At the r2SCAN+rVV10 level, a surface Mo atom (bonded to O and 10 Mo, and to O of the adsorbate; 1.1 Å below the adsorbate-free surface's top heavy atom) beside intact adsorbed H2O2 on O-covered Mo(110) (0.50 ML, threefold sites, 2×1) (adsorbed at a surface density of 0.89 × 10¹⁴ per cm²) (remark: at best metastable, as a reacted form is lower) shows a Mo–O bond length of 2.10 Å, a Mo-Mo bond length (min) of 2.59 Å, a longest Mo–Mo bond length of 3.24 Å and a Mo–O bond length to the adsorbate of 2.37 Å.